| compound | symmetry | theory | site magnetic moment (max.) [μ_B] | saturation magnetization [T] | unsigned degree of spin polarisation at E<sub>F</sub> [%] | energy change from FM to the most stable non-FM ordering [meV per magnetic atom] |
|---|---|---|---|---|---|---|
| Pt<sub>3</sub>Y<sub>7</sub> | P6<sub>3</sub>mc | DFT (r2SCAN) | 0.21 | 0.11 | 24 | 8 |